Computed values

[PBEsol] SrCu3Zn2 (space group P6/mmm), same cell size and shape as SrRh3Zn2: basal-plane resistivity due to electron-phonon scattering at 300 K = 12.98 μΩ cm, c-axis ρe-ph at 300 K = 5.513 μΩ cm, electron-phonon coupling parameter = 0.331, 300 K electron mean free path = 12.54 nm